DFT results

When 15R-zinc(II) sulfide (space group R3m) is calculated with r²SCAN (remark: signs depend on the cell's orientation), the e15 component of the piezoelectric stress tensor is -0.10 C/m², the e22 component of the piezoelectric stress tensor is 0.02 C/m², the e31 component of the piezoelectric stress tensor is -0.13 C/m² and the e33 component of the piezoelectric stress tensor is 0.17 C/m². When Hf3C2N (space group Immm) is calculated with r²SCAN, the Drude plasma frequency in the a direction is 5.8 eV, the plasma frequency along the b axis is 6.1 eV and the plasma energy along the c axis is 5.6 eV.